DFT-PBEsol predicts that Co2 Fe1 Mn1 Ni2 in P4mm, tetragonal (1 + 1 superlattice) (remark: doubtful) has an average volume per atom of 10.4 Å^3/atom. vdW-DF-cx predicts that TiCl4 in P2/c (remark: doubtful) has a directionally averaged hole effective mass (harmonic mean) of 1.252 m_0. PBEsol0 gives ordered Si0.5Ge0.5 in Pmma, orthorhombic (2 + 2 superlattice) (remark: doubtful: differences from other cells or methods may come from unequal k-meshes, smearings or other settings) a calculated electronic band gap of 1.53 eV. As measured, Si0.5Ge0.5 (alloy, amorphous) has an optical gap of 1.43 eV (film, hydrogenated a-Si,Ge:H, about 50 at.% Ge, magnetron sputtered, Tauc plot). PBE+D3(BJ) predicts that a sheet of Zn2PI (two layers, turned 180°, I over P) (remark: doubtful) has an ionization potential of 4.43 eV.